## In(CH₃)₃ + NH₂ → In(CH₂)(CH₃)₂ + NH₃ (abstraction, gas phase)
r2SCAN-D4//ωB97X-D3(BJ) results
remark: the same calculation in ωB97M-V missed its lab check on activation energies
activation enthalpy at 298 K (from separated reactants, doublet path): -4.9 kJ/mol

## the gas-phase abstraction Sc(Me-amd)Cp2 + H → Sc(CH3NC(CH2)NCH3)Cp2 + H2, Me-amd: N,N'-dimethylacetamidinate
ωB97M-V//ωB97X-D3(BJ) results
remark: this method missed its lab check on activation energies
activation enthalpy at 298 K (from separated reactants, doublet path): 31.1 kJ/mol

## gas-phase oxidative addition of SiH₂Cl₂ to the iridium complex Ir(hfac)(CO)₂, yielding Ir(SiH₂Cl)(hfac)Cl(CO)₂, hfac: hexafluoroacetylacetonate
PW6B95-D3(BJ)//ωB97X-D3(BJ) results
remark: the same calculation in ωB97M-V missed its lab check on activation energies
activation enthalpy at 298 K (from separated reactants, singlet path): 86.0 kJ/mol

## gas-phase reaction Cu(Me-amd) + O → Cu(CH₃NC(CH₂)NCH₃) + OH, Me-amd: N,N'-dimethylacetamidinate
ωB97M-V//ωB97X-D3(BJ) results
remark: this method missed its lab check on activation energies; the saddle lies below the separated products
activation enthalpy at 298 K (from separated reactants, triplet path): -107.7 kJ/mol

## IrH(CO)₄ + NH₂ → Ir(CO)₄ + NH₃ (abstraction, gas phase)
r2SCAN-D4//ωB97X-D3(BJ) results
remark: the same calculation in ωB97M-V missed its lab check on activation energies; strong spin-orbit coupling is left out
activation enthalpy at 298 K (from separated reactants, doublet path): -10.7 kJ/mol

## gas-phase protonolysis WO₂Cl₂ + CH₃C(O)OH → WO₂(CH₃C(O)O)Cl + HCl
PW6B95-D3(BJ)//ωB97X-D3(BJ) results
remark: the same calculation in ωB97M-V missed its lab check on activation energies; a lower saddle may exist
activation enthalpy at 298 K (from separated reactants, singlet path): 24.2 kJ/mol

## gas-phase silylation Ir(acac)(CO)2 + Si2Cl6 → Ir(SiCl3)(CO)2 + SiCl3OC(CH3)(CHC(CH3)(O)), acac: acetylacetonate
PW6B95-D3(BJ)//ωB97X-D3(BJ) results
remark: not checked against measurements; part of the path wasn't followed, so the barrier may be higher
activation enthalpy at 298 K (from separated reactants, singlet path): 114.8 kJ/mol

## gas-phase SiH₂Cl₂ activation by IrH(CO)₃ through oxidative addition to yield IrH(SiH₂Cl)Cl(CO)₃
ωB97M-V//ωB97X-D3(BJ) results
remark: this method missed its lab check on activation energies
activation enthalpy at 298 K (from separated reactants, singlet path): 50.4 kJ/mol

## gas-phase silylation Co(tmeda)Cl2 + SiHCl3 → Co(SiCl3)(tmeda)Cl + HCl, tmeda: tetramethylethylenediamine
r2SCAN-D4//ωB97X-D3(BJ) results
remark: not checked against measurements
activation enthalpy at 298 K (from separated reactants, quartet path): 136.1 kJ/mol

## gas-phase protolysis Cu(dmap)2 + HN(CH3)2 → Cu(N(CH3)2)(dmap) + Hdmap, Hdmap: 1-dimethylamino-2-propanol, dmap: 1-dimethylamino-2-propoxide
ωB97M-V//ωB97X-D3(BJ) results
remark: this method missed its lab check on activation energies; the saddle lies below the separated products
activation enthalpy at 298 K (from separated reactants, doublet path): 40.3 kJ/mol

## metathesis reaction BBr₃ + SiH₂I₂ → BBr₂I + SiH₂BrI in the gas phase
r2SCAN-D4//ωB97X-D3(BJ) results
remark: not checked against measurements
activation enthalpy at 298 K (from separated reactants, singlet path): 109.0 kJ/mol

## gas-phase silylation reaction VOCl₃ + SiH₂Cl₂ → VO(SiHCl₂)Cl₂ + HCl
r2SCAN-D4//ωB97X-D3(BJ) results
remark: not checked against measurements
activation enthalpy at 298 K (from separated reactants, singlet path): 154.1 kJ/mol

## gas-phase reaction Ga(CH₃)₃ + PH₃ → Ga(CH₃)₂(PH₂) + CH₄
CCSD(T)//ωB97X-D3(BJ) results
remark: the same calculation in ωB97M-V missed its lab check on activation energies; its basis overbinds saddles with such heavy atoms, so the barrier is probably too low
activation enthalpy at 298 K (from separated reactants, singlet path): 107.9 kJ/mol

## the gas-phase protolysis TiCpCl3 + HI → TiCpCl2I + HCl
PW6B95-D3(BJ)//ωB97X-D3(BJ) results
remark: the same calculation in ωB97M-V missed its lab check on activation energies
activation enthalpy at 298 K (from separated reactants, singlet path): 55.3 kJ/mol

## gas-phase abstraction W((CH3)3CN)2(N(CH3)2)2 + H → W((CH3)3CN)2(CH3NCH2)(N(CH3)2) + H2
PW6B95-D3(BJ)//ωB97X-D3(BJ) results
remark: the same calculation in ωB97M-V missed its lab check on activation energies
activation enthalpy at 298 K (from separated reactants, doublet path): 1.7 kJ/mol

## gas-phase reaction SiHCl₂OH + H₂O → SiHCl(OH)₂ + HCl
r2SCAN-D4//ωB97X-D3(BJ) results
remark: the same calculation in ωB97M-V missed its lab check on activation energies; part of the path wasn't followed, so the barrier may be higher
activation enthalpy at 298 K (from separated reactants, singlet path): 43.4 kJ/mol

## gas-phase protolysis Hf(N(CH3)2)3Cp + N2H4 → Hf(N(CH3)2)2(NH2NH)Cp + HN(CH3)2
ωB97M-V//ωB97X-D3(BJ) results
remark: this method missed its lab check on activation energies
activation enthalpy at 298 K (from separated reactants, singlet path): 9.5 kJ/mol

## metathesis reaction WBr₅ + SiH(CH₃)₃ → WHBr₄ + SiBr(CH₃)₃ in the gas phase
r2SCAN-D4//ωB97X-D3(BJ) results
remark: not checked against measurements; strong spin-orbit coupling is left out
activation enthalpy at 298 K (from separated reactants, doublet path): 24.6 kJ/mol

## the gas-phase protolysis InCp + N2H4 → In(NH2NH) + CpH
CCSD(T)//ωB97X-D3(BJ) results
remark: the same calculation in ωB97M-V missed its lab check on activation energies; the saddle lies below the separated products; its basis overbinds saddles with such heavy atoms, so the barrier is probably too low
activation enthalpy at 298 K (from separated reactants, singlet path): 108.1 kJ/mol

## gas-phase HBr activation by Rh(CH₂CHCH₂)(CO)₂ through oxidative addition to yield RhH(CH₂CHCH₂)Br(CO)₂
PW6B95-D3(BJ)//ωB97X-D3(BJ) results
remark: the same calculation in ωB97M-V missed its lab check on activation energies
activation enthalpy at 298 K (from separated reactants, singlet path): 45.9 kJ/mol

## gas-phase reaction Ta(CH₃O)₄(OH) + H₂O → Ta(CH₃O)₃(OH)₂ + CH₃OH
r2SCAN-D4//ωB97X-D3(BJ) results
remark: the same calculation in ωB97M-V missed its lab check on activation energies; the saddle lies below the separated products
activation enthalpy at 298 K (from separated reactants, singlet path): -24.6 kJ/mol

## gas-phase reaction RuCl3 + H2 → RuHCl2 + HCl
CCSD(T)//PBE0-D3(BJ) results
remark: not checked against measurements; the program warned about an electronic state; oxidative addition wasn't searched
activation enthalpy at 298 K (one step, from separated reactants): 46.9 kJ/mol

## gas-phase reaction Al(CH₃)₃ + CH₃CH₂OH → Al(CH₃CH₂O)(CH₃)₂ + CH₄
ωB97M-V//ωB97X-D3(BJ) results
remark: this method missed its lab check on activation energies
activation enthalpy at 298 K (from separated reactants, singlet path): -23.2 kJ/mol

## vapor-phase conversion of RhF₆ to Rh((CH₃)₃CNH)F₅ by protonolysis with (CH₃)₃CNH₂ (byproduct HF)
ωB97M-V//ωB97X-D3(BJ) results
remark: this method missed its lab check on activation energies
activation enthalpy at 298 K (from separated reactants, quartet path): -104.9 kJ/mol

## gas-phase NH₃ activation by IrH(PF₃)₃ through oxidative addition to yield IrH₂(NH₂)(PF₃)₃
PW6B95-D3(BJ)//ωB97X-D3(BJ) results
remark: the same calculation in ωB97M-V missed its lab check on activation energies; a lower saddle may exist; strong spin-orbit coupling is left out
activation enthalpy at 298 K (from separated reactants, triplet path): 301.3 kJ/mol

## gas-phase abstraction SiH(N(CH3)2)3 + O → SiH(N(CH2)(CH3))(N(CH3)2)2 + OH
ωB97M-V//ωB97X-D3(BJ) results
remark: this method missed its lab check on activation energies
activation enthalpy at 298 K (from separated reactants, triplet path): -6.7 kJ/mol

## the gas-phase ligand exchange Al(C2H5)3 + SiCl(CH3)3 → Al(C2H5)2Cl + Si(CH2CH3)(CH3)3
PBE0-D3(BJ)//ωB97X-D3(BJ) results
remark: not checked against measurements
activation enthalpy at 298 K (from separated reactants, singlet path): 74.3 kJ/mol

## the gas-phase insertion Pt(MeCp)(CH3)3 + GeH2 → Pt(GeH2CH3)(MeCp)(CH3)2
r2SCAN-D4//ωB97X-D3(BJ) results
remark: the same calculation in ωB97M-V missed its lab check on activation energies; part of the path wasn't followed, so the barrier may be higher
activation enthalpy at 298 K (from separated reactants, singlet path): -50.0 kJ/mol

## gas-phase protolysis Cu(P(CH3)3)Cp + N2H4 → Cu(P(CH3)3)(NH2NH) + CpH
PW6B95-D3(BJ)//ωB97X-D3(BJ) results
remark: the same calculation in ωB97M-V missed its lab check on activation energies; the saddle lies below the separated products
activation enthalpy at 298 K (from separated reactants, singlet path): 95.5 kJ/mol

## gas-phase reaction between WOF₄ and SiF₂ yielding the insertion product WO(SiF₃)F₃
r2SCAN-D4//ωB97X-D3(BJ) results
remark: the same calculation in ωB97M-V missed its lab check on activation energies
activation enthalpy at 298 K (from separated reactants, singlet path): -19.9 kJ/mol

## the gas-phase protolysis B(CH3)(OCH3)2 + CH3OH → B(OCH3)3 + CH4
PBE0-D3(BJ)//ωB97X-D3(BJ) results
remark: the same calculation in ωB97M-V missed its lab check on activation energies
activation enthalpy at 298 K (from separated reactants, singlet path): 128.9 kJ/mol

## the gas-phase ligand exchange SiHCl3 + Ga(CH3)3 → SiHCl2CH3 + Ga(CH3)2Cl
CCSD(T)//ωB97X-D3(BJ) results
remark: not checked against measurements; its basis overbinds saddles with such heavy atoms, so the barrier is probably too low
activation enthalpy at 298 K (from separated reactants, singlet path): 96.0 kJ/mol